Calculated properties

| compound | case | theory | remark | result |
|---|---|---|---|---|
| surface reaction Ru(dmbd)(CO)3* -> Ru(CH3C(CH)C(CH2)CH3)(CO)3* + H* over the (10-15) facet of Ru precovered with 5.9 CO per nm² | 1.69 nm² cell, dmbd: 2,3-dimethylbutadiene | harmonic transition-state theory on rev-vdW-DF2 | this method missed its lab check on clean surfaces' barriers; any barrier to entering the layer is left out; may be too fast, as any rise to the separated fragments isn't counted | decadic logarithm of the reactive sticking coefficient at 300 °C in the absence of blocking by the layer 0.0 |
| reaction Si3H8* → SiH3SiH2* + SiH3* on Si-terminated PtSi(011) (axes b < a < c) precovered with 15.8 Si per nm² | 1.58 nm² cell | harmonic transition-state theory on RPBE//rev-vdW-DF2 | the search may have missed a lower arrangement of the layer | log10 of the probability of reaction per surface impingement from the gas at 300 °C -17.2 |
| CH3CH2I* → C2H5* + I* on Rh(111) precovered with 3.0 PF3/nm² | 1.01 nm² cell | harmonic transition-state theory on RPBE//rev-vdW-DF2 | any barrier to entering the layer is left out | decadic logarithm of the reactive sticking coefficient at 300 °C in the absence of blocking by the layer -9.8 |
| dissociation of adsorbed BH3 to adsorbed BH2 and H on Mo(110) with 2.3 preadsorbed acetylacetonate ligands per nm² | 1.75 nm² cell, acac: acetylacetonate | harmonic transition-state theory on RPBE//rev-vdW-DF2 | the layer has a lower arrangement that the search missed; the barrier may be too high, as the path starts above the reactants' lowest state; any barrier to entering the layer is left out | decadic logarithm of the reactive sticking coefficient at 300 °C in the absence of blocking by the layer 0.0 |